Calculated properties

Q: What does rev-vdW-DF2 give for WOF4 on Si-terminated tetragonal WSi2(112) in the presence of preadsorbed hydrogen (7.2 × 10¹⁴ atoms/cm²) (lateral cell area: 1.24 nm²)?
A: The longest tungsten-fluorine bond length in the adsorbate is 1.88 Å and the d(W–O) in the adsorbate is 1.69 Å.